Computed values

crystal  symmetry  theory  result
Ra2HgF8  Immm  r2SCAN meta-GGA  occupation n_5d per Hg atom 9.3; occupied Hg 5d band center relative to the Fermi level -6.04 eV; occupation n_2p per F atom 5.7; occupied F 2p band center relative to the Fermi level -2.09 eV
CoCs2TeO6  C2/m  r2SCAN+U  Co spin moment magnitude (with SOC) 1.08 Bohr magnetons; total spin magnetic moment with spin-orbit coupling 1.00 μB per formula unit
cesium actinium hafnium selenide (Cs2Ac2HfSe6)  C2/m  r2SCAN+rVV10  computed min. direct gap (incl. SOC) 2.38 eV
Eu-Pt-Sn compound EuPtSn  Pnma  r2SCAN meta-GGA  largest sphere-integrated spin magnetisation 6.75 Bohr magnetons; E(best non-AM order) − E(best AM order) -9.8 meV per magnetic atom